DFT results

CdCN2 (R-3m), Be substituting for Cd, 1 in 13
functional: r2SCAN meta-GGA
energy of substitution: -1.00 eV

tetragonal Ti-V-Al compound TiVAl2 (P4/mmm), point defect Nb_{Ti}, 1 in 9
functional: DFT (PBEsol)
energy of substitution: 0.16 eV

monoclinic PbSnSSe (P2_1/m), point defect Te_{Se}, 1 in 8
functional: r2SCAN+rVV10+SOC
remark: doubtful: it includes the strain energy of another functional's geometry
energy of substitution: 0.47 eV

rhombohedral La-Ru-Ni compound La2RuNi3 (R-3m), point defect Ca_{La}, 1 in 8
functional: r2SCAN+SOC
energy of substitution: 0.56 eV

TaWN (P4/nmm), Nb substituting for Ta, 1 in 8
functional: r2SCAN+SOC
energy of substitution: -0.10 eV

KHS (Cmcm), P substituting for S, 1 in 8
functional: DFT-LDA
remark: doubtful: it includes the strain energy of another functional's geometry
energy of substitution: 3.15 eV

Ti3Si (Pm-3n), Hf substituting for Ti, 1 in 24
functional: HSE06 hybrid DFT
remark: doubtful: the cells may differ in a second way, such as a distortion that only some of them made, so their differences needn't come from the stated change
energy of substitution: 0.28 eV

Sn3Sb2Se6 (P-31m), Cu substituting for Sn (site 2 of 2), 1 in 9
functional: r2SCAN meta-GGA
energy of substitution: 0.58 eV

tetragonal titanium tantalum antimonide (TiTa2Sb) (P4_2/mmc), point defect Mo_{Ti}, 1 in 8
functional: r2SCAN meta-GGA
energy of substitution: 0.06 eV

Sr2CuO3 (Immm), Bi substituting for Sr, 1 in 10
functional: r2SCAN+SOC
remark: doubtful: it includes the strain energy of another functional's geometry
energy of substitution: 4.93 eV

rhombohedral tantalum rhodium carbide (Ta2RhC) (R-3m), point defect Nb_{Ta}, 1 in 14
functional: HSE06 hybrid DFT
energy of substitution: 0.15 eV

hexagonal lanthanum gold antimonide (LaAuSb) (P6_3/mmc), point defect Bi_{Sb}, 1 in 12
functional: r2SCAN meta-GGA
energy of substitution: 0.49 eV

triclinic barium scandium telluride (BaScTe3) (P-1), point defect Lu_{Sc}, 1 in 6
functional: PET-MAD-S 1.6 (machine-learned potential)
remark: doubtful: it relaxed to a cell whose proportions differ from the given one's by over 8%
energy of substitution: -0.31 eV

tetragonal palladium chromium telluride (PdCr2Te4) (I4_1/amd), point defect Mn_{Cr}, 1 in 8
functional: DFT (PBEsol)
energy of substitution: -0.25 eV

alpha-PbO2-type GeO2 (Pbcn), P substituting for Ge, 1 in 8
functional: DFT-LDA
remark: doubtful: it includes the strain energy of another functional's geometry
energy of substitution: 1.64 eV

L12 PtNi3, point defect Si_{Pt}, 1 in 8
functional: r2SCAN meta-GGA
energy of substitution: -0.90 eV

tetragonal yttrium antimonide (Y2Sb) (I4/mmm), point defect Si_{Sb}, 1 in 10
functional: PET-MAD-S 1.6 (machine-learned potential)
energy of substitution: 0.98 eV

monoclinic strontium palladium phosphide (SrPd3P) (Pm), point defect Se_{P}, 1 in 6
functional: r2SCAN+rVV10
energy of substitution: 0.69 eV

skippenite (Bi2Se2Te), point defect As_{Bi}, 1 in 14
functional: HSE06 hybrid DFT
remark: doubtful: it includes the strain energy of another functional's geometry
energy of substitution: 0.81 eV

Ni5Si (P-62m), Mn substituting for Ni (next to 9 Ni and 3 Si), 1 in 30
functional: SevenNet-0 (machine-learned potential)
energy of substitution: 0.12 eV

tetragonal Ba2CuSi2O7 (P-42_1m), point defect Cl_{O} (site 1 of 3), 1 in 28
functional: HSE06 hybrid DFT
energy of substitution: 4.72 eV

orthorhombic In2Ga2PAs3 (Amm2), point defect Al_{In}, 1 in 8
functional: DFT (PBEsol)
energy of substitution: -0.57 eV

trigonal GaAl5As5Sb (P3m1), point defect Se_{Sb}, 1 in 4
functional: r2SCAN+rVV10
remark: doubtful
energy of substitution: -0.64 eV

tetragonal copper cadmium indium oxide (CuCd6InO8) (P-42m), point defect Zn_{Cd} (site 3 of 3), 1 in 12
functional: PET-OMat-S (machine-learned potential)
energy of substitution: -0.84 eV

cubic copper nickel telluride (Cu3NiTe4) (P-43m), point defect Br_{Te}, 1 in 16
functional: AM05
remark: doubtful: it includes the strain energy of another functional's geometry
energy of substitution: -0.65 eV

rhombohedral barium nickel oxide (Ba3NiO4) (R-3c), point defect Cr_{Ni}, 1 in 4
functional: DFT (PBEsol)
remark: doubtful: two programs disagree under PBEsol
energy of substitution: -1.38 eV

Ni3ZnC (Pm-3m), Ga substituting for Zn, 1 in 8
functional: HSE06 hybrid DFT
remark: doubtful: it includes the strain energy of another functional's geometry
energy of substitution: -0.52 eV

orthorhombic perovskite ZnGeO3, point defect Ga_{Ge}, 1 in 8
functional: r2SCAN+D3(BJ)-ATM
energy of substitution: 1.30 eV

CaPtAl (P4/nmm), Sr substituting for Ca, 1 in 8
functional: HSE06 hybrid DFT
remark: doubtful: it includes the strain energy of another functional's geometry
energy of substitution: 0.28 eV

Mo3ReS6Te2 (P1), As substituting for S (site 6 of 6), 1 in 12
functional: vdW-DF-cx
remark: doubtful: it includes the strain energy of another functional's geometry
energy of substitution: 1.03 eV

Li5AlS4 (P21/m), Ge substituting for Al, 1 in 4
functional: r2SCAN meta-GGA
energy of substitution: 3.57 eV

rhombohedral gallium germanide (Ga6Ge5) (R-3c), point defect Pb_{Ga}, 1 in 36
functional: MACE-MPA-0 (machine-learned potential)
energy of substitution: 0.54 eV